Computed values

* vacuum-separated ZrO2 (100) slab containing 8 cation planes and constructed from the tetragonal structure (space group P42/nmc), indexed on a 3.6 × 3.6 × 5.2 Å cell, with 2 H2O taken up on each face per 37 Å² cell: one-shot HSE06 on r2SCAN+rVV10 orbitals and geometries (remark: not checked against measurements; sensitive to the arrangement of H; the k-mesh can miss a band edge) ionisation energy (mean of both faces) 6.29 eV, electron affinity (mean of both faces) 0.70 eV, calculated band gap (counting any surface states) 5.6 eV
* freestanding HfO2 membrane with (100) faces and 6 cation layers, derived from the polar oIII polymorph (Pca2_1), polar axis c, at -1.5% biaxial strain, bare: one-shot HSE06 on r2SCAN+rVV10 orbitals and geometries (remark: this method missed its lab check; the k-mesh can miss a band edge) ionisation energy (from the bulk band edge, mean of both faces) 8.90 eV
* freestanding Hf0.5Zr0.5O2 membrane with (001) faces and 6 cation layers, derived from the polar oIII polymorph (Pca2_1), polar axis c, Hf and Zr in alternate planes, at -1.5% biaxial strain, with 1 × (OH⁻ added on the positive face and H⁺ added on the negative face) per 26 Å² cell: r2SCAN+rVV10 (remark: the same calculation in HSE06 missed its lab check; sensitive to the arrangement of H; the k-mesh can miss a band edge) ionisation energy (from the bulk band edge, polarization's positive face) 6.79 eV, ionisation energy (from the bulk band edge, polarization's negative face) 7.23 eV
* freestanding (11-20)-oriented α-Al2O3 (corundum structure, R-3c) film 6 cation layers thick, indexed on a 4.8 × 4.8 × 13.0 Å cell, with 1 × (O replaced by 2 F) on each face per 36 Å² cell: one-shot HSE06 on r2SCAN+rVV10 orbitals and geometries (remark: this method missed its lab check; the k-mesh can miss a band edge) ionisation energy (from the bulk band edge, mean of both faces) 9.41 eV
* unsupported slab model of β-Ga2O3(001) built from 6 cation layers of the C2/m crystal, indexed on a 12.2 × 3.0 × 5.8 Å cell, at -2% biaxial strain, bare: r2SCAN+rVV10 (remark: not checked against measurements; the k-mesh can miss a band edge) ionisation energy (mean of both faces) 7.12 eV, electron affinity (mean of both faces) 5.58 eV, calculated band gap (counting any surface states) 1.5 eV
* freestanding anatase (I41/amd) TiO2 (100) slab with 8 cation layers, 2×1 cell, with 4 × (O replaced by NH) on each face per 72 Å² cell: r2SCAN+rVV10 (remark: the same calculation in HSE06 missed its lab check; sensitive to the arrangement of H; the k-mesh can miss a band edge) ionisation energy (from the bulk band edge, mean of both faces) 6.65 eV
* substrate-free HfO2 film 6 cation layers thick, cut parallel to the (-111) plane of the monoclinic P21/c crystal, bare, doped with 2 Sm for Hf and 1 O vacancy per 44 Å² cell, dopants in the middle layers: one-shot HSE06 on r2SCAN+rVV10 orbitals and geometries (remark: not checked against measurements; the k-mesh can miss a band edge; 4f levels left out) ionisation energy (face with the higher vacuum level) 7.62 eV, ionisation energy (face with the lower vacuum level) 6.98 eV, electron affinity (face with the higher vacuum level) 3.00 eV, electron affinity (face with the lower vacuum level) 2.36 eV, calculated band gap (counting any surface states) 4.6 eV